First-principles data

When an unsupported (001) nanosheet comprising 6 cationic layers of orthorhombic Pca21-HfO2 (polar direction [001], HF taken up on top and bottom (1 each per 26 Å² cell), faces identified by the polarization of the freshly cut slab) is calculated with r2SCAN on r2SCAN+rVV10 geometries (remark: not checked against measurements), the total energy of the corresponding bulk phase relative to the bulk m-phase (P21/c) is 61.7 meV per cation. We ran PBEsol on r2SCAN+rVV10 geometries on a t-ZrO2 (110) slab in vacuum (P42/nmc, 6 cation layers) (indices based on a 3.6 × 3.6 × 5.2 Å unit cell, F substituted for 2 O per 26 Å² on each face, 2 F per O removed) (remark: not checked against measurements) and found that its total energy of the corresponding bulk phase relative to the bulk m-phase (P21/c) is 78.7 meV per cation. We ran r2SCAN+rVV10 on a t-Hf0.5Zr0.5O2 (101) slab in vacuum (P42/nmc, 3 cation layers) (indices defined for lattice constants 3.6, 3.6, 5.2 Å, hafnium and zirconium occupying alternate planes, double-sided adsorption with 4 H2O per side in a 45 Å² cell) (remark: not checked against measurements) and found that its total energy of the corresponding bulk phase relative to the bulk m-phase (P21/c) is 94.9 meV per cation.